| Crystal | Space group | Theory | Remark | Energy of formation [eV per atom] |
|---|---|---|---|---|
| KAuCdS2 | P2/c | r2SCAN+rVV10 | doubtful: it includes the strain energy of another functional's geometry | -0.86 |